Calculated properties

Mo3As2P (R32, rhombohedral) was studied in RPA@r2SCAN, where its mixing energy relative to MoP and MoAs in the P-6m2 structure equals 19.68 meV atom⁻¹.